formula; symmetry; system; theory; remark; result
TiNbMoSi6; P2; -; PBEsol; -; bulk modulus B0 186 GPa
Zr4NiCo; I422; -; r2SCAN; -; "a 6.384 Å; c-axis lattice parameter 5.367 Å; crystallographic density Dx 7.325 g cm⁻³; mean nearest-neighbor separation 2.714 Å; mean nearest-neighbour (NN) distance of nickel for a coordination number of 10 2.720 Å"
In2O3; C2/m; +1.5% uniaxial strain along [100]; PBEsol; -; "elastic strain energy 0.856 meV/atom; uniaxial stress (tension positive) 1.484 GPa"
SrRu3Ga2; P6/mmm; -; HSE06; doubtful; lowest optical-branch frequency at the BZ center (negative for an imaginary mode) 77.57 cm^-1
CuGeP2; I-42d; -; MACE-MPA-0 (machine-learned potential); -; E_f -0.07 eV atom⁻¹
Ta2MoN3; R32; -; rev-vdW-DF2; -; volume 10.5 Å³ per atom
Li2PbSnS2Se2; C2; -; PBEsol; -; "Hill-averaged shear modulus GH 16.16 GPa; Young's modulus E in the Hill approximation 41.44 GPa; Voigt-Reuss-Hill Poisson ratio ν_VRH 0.282; speed of sound (longitudinal, polycrystalline) 3.255 km/s; polycrystalline transverse sound velocity 1.794 km/s; θD from the mean sound velocity 208.6 K"
Mo4W3Al; Pmmm; -; MACE-MPA-0 (machine-learned potential); without LO-TO splitting; highest-frequency Γ mode without LO–TO splitting 293 cm^-1